DFT-PBEsol predicts that Al-site As in aluminium antimonide (neutral charge state) (remark: from a small supercell, whose images affect the defect strongly) has a shortest As–Sb distance around As (×4) of 2.78 Å and an As–Sb bond-stretching stiffness for each of the 4 Sb atoms closest to As of 3.8 eV/Å².